DFT results

formula & symmetry & case & theory & remark & result \\
\hline
Hf2ZrTiN4 & P3m1 & (11-20) surface, 4.6 Å film & SOGGA & doubtful: it includes the strain energy of another functional's geometry & surface energy 2.9 J/m² \\
tetragonal ordered Hf$_{0.25}$Zr$_{0.5}$Ti$_{0.25}$N & P4mm & - & r2SCAN meta-GGA & - & volume 11 Å³ per atom \\
B1 scandium monoselenide & - & $\mathrm{Al_{Sc}}$, sublattice concentration 1/16 & r2SCAN meta-GGA & - & density of states within about 0.4 eV of the Fermi level 0.549 states/eV per atom \\
stannite CCdTS & - & $\mathrm{As_{Sn}}$, sublattice concentration 1/4 & r2SCAN meta-GGA & - & substitution energy 1.7 eV \\
monoclinic Nb$_9$Bi$_2$S$_{16}$ & Cm & near pair & r²SCAN+D3(BJ) & - & shortest distance between the two Bi atoms 3.132 Å \\
tetragonal ordered GaP$_{0.5}$As$_{0.5}$ & P$\bar{4}$m2 & $\mathrm{V_{Ga}}^{0}$ (next to 4 P), 32-site supercell, all Δμ = 0 relative to the elemental phases & PET-OMat-S (machine-learned potential) & - & formation energy 3.9 eV \\
monoclinic TeSe$_2$ & C2 & - & HSE06+D3 & - & mean spacing of the layers 4.008 Å \\
orthorhombic Pt$_4$Zn$_3$Ga & Fmmm & - & r2SCAN meta-GGA & - & computed band gap 0.0 eV \\
orthorhombic Sc$_5$ZrRu$_6$ & Immm & - & BEEF-vdW & doubtful: it includes the strain energy of another functional's geometry & formation energy -0.6 eV per atom \\
L21 TiCu$_2$Al & - & $\mathrm{Zn_{Ti}}$, sublattice concentration 1/8 & DFT (PBEsol) & - & density of states within about 0.4 eV of the Fermi level 0.419 states/eV per atom \\
monoclinic ordered YAgSe$_{0.25}$S$_{0.75}$Te & Pm & - & MACE-MPA-0 (machine-learned potential) & - & formation energy -1.2 eV per atom \\
rhombohedral Zr$_4$V$_3$Fe$_3$W$_2$ & R$\bar{3}$m & - & DFT (PBEsol) & - & magnetic moment 0.2 μB per atom \\
rhombohedral La$_4$Hf$_2$TiO$_{12}$ & R$\bar{3}$ & - & r2SCAN meta-GGA & doubtful & electron effective mass 2.95 electron masses \\
Sr3Ca5LuAs6 & P31m & middle pair & DFT (PBEsol) & - & interaction energy of the pair (negative for attraction) 0.120 eV \\
wurtzite magnesium telluride & - & $\mathrm{Ti_{Mg}}$, sublattice concentration 1/24 & DFT (PBEsol) & - & substitution energy 1.9 eV \\
TaPt$_2$ & - & slab cut parallel to the (001) plane, approximately 10 Å thick & DFT (PBEsol) & - & lattice constant a 4.797 Å; lattice constant b 8.391 Å; mean distance to the nearest neighbour 2.663 Å; height between the outermost atoms 6.986 Å \\
monoclinic ordered Sn$_{0.3}$Ge$_{0.6}$Si$_{0.1}$ & Cm & $\mathrm{Pb_{Sn}}$ (site 1 of 3), sublattice concentration 1/9 & HSE03 & - & density of states within about 0.4 eV of the Fermi level 0.026 states/eV per atom \\
Ba2In2Bi2P & C2/m & (010) surface, 8.6 Å film & HSE06 hybrid DFT & - & work function 3.8 eV \\
tetragonal TiNb$_2$Ga$_4$ & I4/mmm & - & MACE-MPA-0 (machine-learned potential) & - & lowest optical phonon at the zone centre (negative if imaginary) -94.39 cm⁻¹ \\
hexagonal Sc$_3$RuRh$_2$Ga$_3$ & P$\bar{6}$2m & - & PET-OMat-S (machine-learned potential) & - & lowest optical phonon at the zone centre (negative if imaginary) 89.79 cm⁻¹ \\
Pd5Al3 & Pbam & Cd substituting for Pd (next to 6 Al and 7 Pd), 1 in 20 & r2SCAN meta-GGA & - & density of states within about 0.4 eV of the Fermi level 0.332 states/eV per atom \\
trigonal Rb$_2$OsF$_6$ & P$\bar{3}$m1 & $\mathrm{V_{F}}^{0}$, 27-site supercell, all Δμ = 0 relative to the elemental phases & SevenNet-0 (machine-learned potential) & - & formation energy 3.9 eV \\
ZrPtGa & P-62m & - & PET-OMAD-S (machine-learned potential) & - & formation energy -1.0 eV per atom \\
VFe2Pt2 & - & (001) film, about 8 Å thick ({110} on the underlying tetragonal axes), with Pd for the outermost Pt & PBEsol+DMFT & - & largest lasting moment of a d shell in the paramagnet 2.374 μB; largest instantaneous moment of a d shell 2.665 μB \\
orthorhombic Cs$_2$SnBrI$_3$ & Immm & (100) surface, film thickness 5.8 Å & HISS & - & ionization energy 5.2 eV \\
hexagonal CrNi$_3$ & P6$_3$/mmc & $\mathrm{V_{Ni}}^{0}$, 24 atoms per supercell & HSE06 hybrid DFT & - & density of states within about 0.4 eV of the Fermi level 0.347 states/eV per atom; spin polarisation near the Fermi level -9.37 %; net spin moment of the cell 10.32 μB; largest spin moment on one atom 3.621 μB \\
orthorhombic Nb$_2$WRuO$_8$ & Cmmm & (010) surface, film thickness 3.4 Å & vdW-DF3-opt2 & doubtful: a missing or small moment may come from starting with too little spin, or none & work function 6.6 eV \\
monoclinic Co$_2$Pt$_2$NiAl & C2/m & - & DFT (PBEsol) & without LO-TO splitting & highest zone-center phonon 351 cm⁻¹ \\
trigonal HfTa$_5$N$_6$ & P$\bar{3}$m1 & $\mathrm{Sn_{Hf}}$, sublattice concentration 1/4 & r²SCAN+SOC & - & density of states within about 0.4 eV of the Fermi level 0.290 states/eV per atom \\
orthorhombic K$_4$Re$_2$OCl$_{10}$ & Fmmm & $\mathrm{W_{Re}}$, sublattice concentration 1/4 & DFT (PBEsol) & not the ground state & net spin moment of the cell 5 μB \\
Sr2MgIn7 & P-4m2 & neutral Sr interstitial, 40-atom cell, from the pure elements & DFT (PBEsol) & - & formation energy 1.5 eV \\
tetragonal Pt$_{12}$Ni$_3$Cu & P4/mmm & $\mathrm{Ag_{Pt}}$ (site 3 of 5), 4.17% Ag doping & AM05 & doubtful & net spin moment of the cell 5.008 μB \\